Simulation summary

With DFT-HSE06, we obtain for La2Ir2O7 (Fd-3m) a density of states within about 0.4 eV of the Fermi energy of 0.321 states/eV per atom.
With DFT-PBEsol, we obtain for a Na dopant on a Rh site in CsCl-type RhIn (Pm-3m) (substitution level 1/16) a density of states within about 0.4 eV of the Fermi energy of 0.473 states/eV per atom.
With r2SCAN+rVV10, we obtain for the (010) facet of NbCoGe (Pnma) (3.7 Å slab) a γ_surf of 2.56 J/m^2.
Calculations on an As dopant on a Te site (site 2 of 2) in ordered CdS0.25Te0.75 (Amm2) (substitution level 1/12) with MACE-MPA-0+D3(BJ) (machine-learned potential) yield a substitution energy of 0.90 eV.
With DFT-PBEsol, we obtain for the (110) facet of RuRh4Al5 (P4/mmm) (6.3 Å slab) a γ_surf of 2.30 J/m^2.
Calculations on the (101) surface of MnAl (I41/amd) (13.2 Å film) with MS1 yield an E_vac − EF of 3.98 eV.
Calculations on the (010) surface of Zr2CoNi (P21/m) (6.0 Å film) with HISS yield an E_vac − EF of 4.00 eV.
Measurements on undoped NiMoO4 (C2/m) find a band gap of 2.2 eV. Calculations on an Al dopant on a Ni site (site 1 of 2) in α-nickel(II) molybdate (substitution level 1/4) with LDA+SOC yield a calculated largest gap near EF of 0.488 eV and a calculated energy separation between the highest filled and lowest empty states of 0.000 eV.
Calculations on the (101) facet of TiNi4Al5 (P4/mmm) (11.2 Å slab) with HLE17 yield an E_vac − EF of 4.78 eV.
Calculations on a two-dimensional crystal of MgSn4ZnO6 (Cm) (2-layer slab) with HSE06+D3 yield a calculated minimum direct band gap of 2.206 eV.
With DFT-r2SCAN, we obtain for the (101) surface of CaY4Pt5 (P4/mmm) (10.2 Å film) a γ_surf of 1.53 J/m^2.
Calculations on a neutral Ti monovacancy (site 1 of 2) in Ti3InS6 (R-3) (40-site supercell, all Δμ = 0 relative to the elemental phases) with DFT-PBEsol yield a ΔEf of 5.26 eV.
Calculations on a P dopant on a Se site (site 1 of 4) in HfPt4S2Se8 (P-3m1) (doped with 3.12% phosphorus) with r2SCAN+D3(BJ) yield a calculated energy separation between the highest filled and lowest empty states of 0.000 eV.
With r2SCAN+SOC, we obtain for a neutral S-on-Bi antisite defect in Y5Bi4S (I4/m) (30-site supercell, all Δμ = 0 relative to the elemental phases) (remark: doubtful: it includes the strain energy of another functional's geometry) a ΔEf of -1.76 eV.
Calculations on HfTi3Si2C6 (P3m1) with DFT-r2SCAN yield a calculated largest gap near EF of 1.071 eV and a calculated energy separation between the highest filled and lowest empty states of 1.071 eV.
Calculations on Cu4PbGeS4Se2 (Cm) with DFT-HSE06 (remark: doubtful: it includes the strain energy of another functional's geometry) yield an alloy formation enthalpy from the Imm2 parent compounds Cu2GeS2Se and Cu2PbS2Se of -5.111 meV atom⁻¹.